First-principles data

C$_{2}$CaO$_{6}$Sn [#148], (0001) plane strained biaxially by +3% by SevenNet-l3i5 (machine-learned potential) → strain-induced change in total energy 7.291 meV/atom, avg. in-plane stress (+ = tension) 2.889 GPa
CrV3P4 [Pm], -1% biaxial strain in the (001) plane by GGA-PBEsol → strain-induced change in total energy 2.599 meV/atom, avg. in-plane stress (+ = tension) -3.224 GPa
Ba$_{3}$Bi$_{4}$Sc$_{2}$ [#12], (100) plane strained biaxially by -0.75% by r²SCAN → strain-induced change in total energy 0.832 meV/atom, avg. in-plane stress (+ = tension) -0.368 GPa
Cr2C [Fddd], -4.5% biaxial strain in the (001) plane, other dimensions held by r²SCAN (remark: doubtful) → strain-induced change in total energy 103.2 meV/atom
InPd$_{2}$Pt$_{3}$ [#70], (001) plane strained biaxially by -1% by GGA-PBEsol (remark: doubtful) → strain-induced change in total energy 3.161 meV/atom
CdO$_{4}$SnZn [#51], uniaxial [001] strain of -3% by MACE-MPA-0 (machine-learned potential) → strain-induced change in total energy 3.909 meV/atom, longitudinal stress in uniaxial tension (+) or compression (−) -3.113 GPa
AgCu [P4/mmm], +2% uniaxial strain along [100] by PET-OMAD-S (machine-learned potential) → strain-induced change in total energy 0.885 meV/atom, longitudinal stress in uniaxial tension (+) or compression (−) 0.812 GPa
B20 FeSi, (110) plane strained biaxially by -4.5% by LDA → strain-induced change in total energy 80.00 meV/atom, avg. in-plane stress (+ = tension) -28.08 GPa
ZrTi3Se12 [Cm], -0.5% uniaxial strain along [100] by GFN1-xTB (tight binding) (remark: doubtful) → strain-induced change in total energy 0.431 meV/atom, longitudinal stress in uniaxial tension (+) or compression (−) -1.345 GPa
HfMgN$_{2}$ [#156], (11-20) plane strained biaxially by -0.5% by r²SCAN → strain-induced change in total energy 0.750 meV/atom, avg. in-plane stress (+ = tension) -1.952 GPa
pyrochlore La$_{2}$O$_{7}$Sn$_{2}$, uniaxial [110] strain of -1.5% by r²SCAN → strain-induced change in total energy 2.403 meV/atom, longitudinal stress in uniaxial tension (+) or compression (−) -3.490 GPa
G-phase Al$_{12}$Mn, uniaxial [111] strain of +0.75% by MACE-MPA-0 (machine-learned potential) → strain-induced change in total energy 0.324 meV/atom, longitudinal stress in uniaxial tension (+) or compression (−) 0.888 GPa